B3LYP-D4/C-PCM with 12 explicit outer waters predicts that Pd(OH)5(H2O)⁻ (aq) (singlet state, octahedral geometry) has an average Pd–O(hydroxide) bond length of 1.997 angstrom, a mean Pd–O(water) bond distance of 2.090 angstrom, an average number of HBs donated to the outer solvating waters of 6 and a mean H-bond count with outer waters (solute as acceptor) of 9.